DFT results

a-SiO$_{2}$ with a surface OH coverage of 4.1 per nm², reaction [C2H3O2]* + Ru(EtCp)(NC4H4) → EtCp* + [C2H3O2]Ru(NC4H4) (Ru(EtCp)(NC4H4) = (ethylcyclopentadienyl)(pyrrolyl)ruthenium) at a full inhibitor layer of acetic acid (bound by AcOH + OH* → C2H3O2* + H2O; 3.4 per nm²), less one molecule per cell,, supercell area 1.45 nm², p$_{gas}$ = 10 Pa by transition-state theory on optB88-vdW//r2SCAN+rVV10 (remark: not checked against measurements; from a constrained structure, not a true saddle; one patch of a glass that a learned potential made; the slab has a lower form; with estimated vibrations) => log10(k/s⁻¹) from the adsorbed state at 250 °C -19.8